At the PBEsol level, Cd substituting for Au in Pd2AuGa2 [P4/mbm] (1 in 6) (remark: doubtful) shows a density of states within about 0.4 eV of the Fermi energy of 0.272 states/eV per atom.
At the r²SCAN+D3(BJ) level, TaZr3S8 [R-3m] shows a density of states within about 0.4 eV of the Fermi energy of 0.304 states/eV per atom.
According to r²SCAN, neutral Al_Pt (site 2 of 3) in Al3Pt4Y2Ge [P-4m2] (supercell of 30 atoms) has a density of states within about 0.4 eV of the Fermi energy of 0.407 states/eV per atom.
According to r²SCAN+rVV10+SOC, Mo5Sb4 [I4/m] has a density of states within about 0.4 eV of the Fermi energy of 0.569 states/eV per atom.
At the OFR2 level, Pt_Pd (site 3 of 3) in InPd4La2Si3 [P-4m2] (1/16 substitution) shows a density of states within about 0.4 eV of the Fermi energy of 0.559 states/eV per atom.
At the PBEsol level, Ag5Au5Ba2 [Pmmm] shows a density of states within about 0.4 eV of the Fermi energy of 0.379 states/eV per atom, an isotropic shear modulus μ (Hill approximation) of 24.50 GPa, a polycrystalline Young's modulus (Hill) of 67.12 GPa and a ν_VRH of 0.370.
At the PBEsol level, Hf_Am in AmRbCO5 [P6_3/mmc] (1/6 substitution) (remark: doubtful) shows a density of states within about 0.4 eV of the Fermi energy of 0.394 states/eV per atom and an electron spin polarization in an energy window around EF of 90.58 %.
At the PBEsol level, Ag4Pt11Ir [P4/mmm] (dopant pair: middle) shows a density of states within about 0.4 eV of the Fermi energy of 0.897 states/eV per atom and an energy of the pair relative to the two isolated defects of 0.055 eV.
According to HSE06, Co3CaB2 [P6/mmm] has a density of states within about 0.4 eV of the Fermi energy of 0.159 states/eV per atom.
At the HSE06 level, Pt substituting for Ni (site 1 of 3) in Ni3Bi2Se2 [C2/m] (1 in 12) shows a density of states within about 0.4 eV of the Fermi energy of 0.232 states/eV per atom.
At the HSEsol level, SnAuAs [P3m1] shows a density of states within about 0.4 eV of the Fermi energy of 0.410 states/eV per atom.
According to SG4, Cu3PtLa2 [Fmmm] has a density of states within about 0.4 eV of the Fermi energy of 0.625 states/eV per atom.
According to r²SCAN+D3(BJ)+SOC, As substituting for Sn (site 3 of 3) in AuCu7Sn8 [P2/m] (1 in 16) has a density of states within about 0.4 eV of the Fermi energy of 0.323 states/eV per atom.
According to r²SCAN+D3(BJ), Hf4NbS10 [C2/m] has a density of states within about 0.4 eV of the Fermi energy of 0.264 states/eV per atom.
At the r²SCAN+D3(BJ)-ATM level, neutral Va_Nb (5-fold site) in Nb5BaO8 [P4/m] (supercell of 28 atoms) shows a density of states within about 0.4 eV of the Fermi energy of 0.214 states/eV per atom.
According to optB86b-vdW, Zn3Ni7 [C2/m] has a density of states within about 0.4 eV of the Fermi energy of 1.072 states/eV per atom, an electron spin polarization in an energy window around EF of -23.51 % and a highest spin moment of any atom of 0.301 μB.